First-principles data

[r²SCAN] triclinic Zr₇O₁₁N₂ (P1): density = 5.96 g/cm³, energy above competing phases = 36 meV/atom, cohesive energy = 7.40 eV/atom
[r²SCAN] tetragonal FeCoPt₂ (P4/mmm): density = 15.36 g/cm³, energy above competing phases = -27 meV/atom, cohesive energy = 5.48 eV/atom, states at Fermi level = 0.42 per eV per atom
[r2SCAN+U+rVV10] perovskite scandium chromite: density = 4.87 g/cm³, energy above competing phases = 13 meV/atom
[r²SCAN] hexagonal YGaO3 (P63cm): density = 5.58 g/cm³, energy above competing phases = 38 meV/atom, cohesive energy = 6.09 eV/atom
[r2SCAN+rVV10] In5P3Te3 (Cm): density = 5.30 g/cm³, energy above competing phases = 22 meV/atom, cohesive energy = 3.21 eV/atom
[r2SCAN+rVV10] monoclinic Ga₂TeSe₂ (Cc): density = 5.33 g/cm³, energy above competing phases = 30 meV/atom, cohesive energy = 3.36 eV/atom
[r2SCAN+U] monoclinic CoTcSb₂O₆ (C2/c): density = 6.39 g/cm³, energy above competing phases = 110 meV/atom
[GGA-PBEsol] triclinic Ba₈Sr₇Bi₈In₈VO₄₈ (P1): density = 7.16 g/cm³, energy above competing phases = 64 meV/atom, states at Fermi level = 0.09 per eV per atom